Computed values

[DFT (PBEsol)] ordered W₀.₅Mo₀.₅N (Pmm2), (110) facet, 9.1 Å thin film: near-Fermi-level density of states (DOS, window half-width ≈ 0.2 eV) = 0.663 states/eV per atom
[DFT (PBE)] bcc indium, (001) facet, 9.3 Å thin film (remark: doubtful: the k-mesh, or the interpolation on it, may be too coarse): near-Fermi-level density of states (DOS, window half-width ≈ 0.2 eV) = 0.461 states/eV per atom
[DFT-LDA] PtSTe (P6₃mc): near-Fermi-level density of states (DOS, window half-width ≈ 0.2 eV) = 0.533 states/eV per atom
[DFT (PBEsol)] Au₂Cu₅ intermetallic (C2/m), (100) facet, 4.4 Å thin film: near-Fermi-level density of states (DOS, window half-width ≈ 0.2 eV) = 0.350 states/eV per atom
[DFT (PBE)] WC-type vanadium monocarbide: near-Fermi-level density of states (DOS, window half-width ≈ 0.2 eV) = 0.912 states/eV per atom, average Fermi velocity = 2.522 10⁵ m/s, spin polarization ratio near the Fermi energy = -9.10 %, maximum local spin moment = 0.388 Bohr magnetons
[WC] TiAl2, (010) film, about 12 Å thick: near-Fermi-level density of states (DOS, window half-width ≈ 0.2 eV) = 0.478 states/eV per atom
[DFT (PBE)] NiCuAl intermetallic (Cm), (010) facet, 8.2 Å thin film: near-Fermi-level density of states (DOS, window half-width ≈ 0.2 eV) = 0.568 states/eV per atom
[RPBE] hafnium chromium nitride Hf₂CrN₃ (P-3m1), (10-10) facet, 5.5 Å thin film: near-Fermi-level density of states (DOS, window half-width ≈ 0.2 eV) = 0.329 states/eV per atom, spin polarization ratio near the Fermi energy = 33.95 %, maximum local spin moment = 1.069 Bohr magnetons
[DFT (PBE)] zirconium tantalum carbide ZrTa₅C₆ (C2/m), (100) facet, 4.8 Å thin film: near-Fermi-level density of states (DOS, window half-width ≈ 0.2 eV) = 0.674 states/eV per atom
[DFT (PBE)] tungsten titanium silicide WTiSi₂ (P-6m2): near-Fermi-level density of states (DOS, window half-width ≈ 0.2 eV) = 0.436 states/eV per atom, average Fermi velocity = 4.433 10⁵ m/s, GH = 82.27 GPa, VRH-averaged elastic modulus E = 212.5 GPa, C11 = 222.4 GPa, C12 = 110.3 GPa
[DFT (PBE)] Heusler Co₂MnSi, (110) facet, 3.9 Å thin film: near-Fermi-level density of states (DOS, window half-width ≈ 0.2 eV) = 0.872 states/eV per atom, spin polarization ratio near the Fermi energy = 6.79 %, maximum local spin moment = 3.293 Bohr magnetons
[DFT (PBEsol)] PtSeTe (P-3m1), (10-10) facet, 13.6 Å thin film: near-Fermi-level density of states (DOS, window half-width ≈ 0.2 eV) = 0.353 states/eV per atom
[DFT-LDA] CsCl-type AlFe, (110) facet, 10.1 Å thin film: near-Fermi-level density of states (DOS, window half-width ≈ 0.2 eV) = 1.073 states/eV per atom, spin polarization ratio near the Fermi energy = -53.67 %, maximum local spin moment = 1.693 Bohr magnetons
[LDA (VWN)] B1 hafnium monocarbide, (110) facet, 8.1 Å thin film: near-Fermi-level density of states (DOS, window half-width ≈ 0.2 eV) = 0.438 states/eV per atom
[DFT (PBE)] NiAl (P213), (001) surface, 6.9 Å film: near-Fermi-level density of states (DOS, window half-width ≈ 0.2 eV) = 0.499 states/eV per atom
[optB88-vdW] RhCo intermetallic (Pmmn), (100) facet, 6.5 Å thin film: near-Fermi-level density of states (DOS, window half-width ≈ 0.2 eV) = 1.635 states/eV per atom, spin polarization ratio near the Fermi energy = -18.52 %, maximum local spin moment = 1.815 Bohr magnetons
[PBE+D2] hcp ruthenium metal, (10-10) facet, 14.1 Å thin film: near-Fermi-level density of states (DOS, window half-width ≈ 0.2 eV) = 1.223 states/eV per atom
[r2SCAN meta-GGA] PdNi₄ intermetallic (R-3m), (10-11) facet, 8.9 Å thin film: near-Fermi-level density of states (DOS, window half-width ≈ 0.2 eV) = 0.862 states/eV per atom, spin polarization ratio near the Fermi energy = -64.51 %, maximum local spin moment = 1.022 Bohr magnetons
[vdW-DF-cx] MoRuAl₄ intermetallic (Cmmm), (100) facet, 4.5 Å thin film: near-Fermi-level density of states (DOS, window half-width ≈ 0.2 eV) = 0.925 states/eV per atom
[BLYP] B20 manganese monosilicide (P2₁3), (001) facet, 8.9 Å thin film: near-Fermi-level density of states (DOS, window half-width ≈ 0.2 eV) = 0.534 states/eV per atom, spin polarization ratio near the Fermi energy = -43.50 %, maximum local spin moment = 2.849 Bohr magnetons
[DFT (PBEsol)] AgCu intermetallic (R-3m): near-Fermi-level density of states (DOS, window half-width ≈ 0.2 eV) = 0.283 states/eV per atom, average Fermi velocity = 12.25 10⁵ m/s
[DFT (PBE)] Pt2Mo-type VNi₂, (001) facet, 3.8 Å thin film: near-Fermi-level density of states (DOS, window half-width ≈ 0.2 eV) = 1.991 states/eV per atom
[revPBE+D3(BJ)] hexagonal close-packed aluminum, (10-10) facet, 4.9 Å thin film: near-Fermi-level density of states (DOS, window half-width ≈ 0.2 eV) = 0.464 states/eV per atom
[WC] Cu₂Al₅ intermetallic (P-1), (010) facet, 5.7 Å thin film: near-Fermi-level density of states (DOS, window half-width ≈ 0.2 eV) = 0.421 states/eV per atom